First-principles data

1. [Ta(C₇H₅O₂)(OH)₄(H₂O)] (solvent: water), distorted octahedral, singlet, ligand bound by 1 carboxyl O; ligand, in any protonation state: benzoate: ωB97M-V/SMD//B3LYP-D4 with no outer waters Ta–O(carboxyl) Wiberg bond index 0.50, lowest Wiberg index between tantalum and a hydroxo ligand 0.87, largest Ta–hydroxide Wiberg bond order 0.94, Ta–O(H2O) WBI 0.31